Computed values

At the PET-OMat-S (machine-learned potential) level, ordered In0.5Ga0.5P0.25As0.5Sb0.25 (space group Pmm2, no. 25) (uniaxially strained by -1.6% along [001]) shows an energy relative to the unstrained cell of 1.123 meV/atom and a uniaxial stress, positive in tension of -0.805 GPa.
According to PBE, Al1 La2 O6 Ru1 (space group P4/mmm, no. 123) has a net moment of 0.1 μB/atom.
According to PBE, ordered GaAs0.5Sb0.5 (space group Pmm2, no. 25) (biaxially strained by +2.4% in the (100) plane) has an energy relative to the unstrained cell of 10.46 meV/atom and a mean in-plane stress, positive in tension of 2.552 GPa.
According to PBEsol, Cu1 P2 (space group P2_1/c, no. 14) has a mean electron mass of 0.66 m_e.
At the MACE-MPA-0 (machine-learned potential) level, fluorite-type NiSi2 (biaxially strained by +2.4% in the (001) plane) shows an energy relative to the unstrained cell of 8.620 meV/atom and a mean in-plane stress, positive in tension of 4.228 GPa.
At the PET-MAD-S 1.6 (machine-learned potential) level, Nb1 Si4 W1 (space group C2/m, no. 12) (remark: without LO-TO splitting) shows a top optical phonon of 389 cm-1.
According to optB88-vdW, ordered Zr0.5Ti0.5SSe (space group P3m1, no. 156) has an energy of formation of -1.5 eV/atom.
At the PBE level, O3 Sn1 Zn1 (space group P2/c, no. 13) shows a bulk modulus of 91 GPa.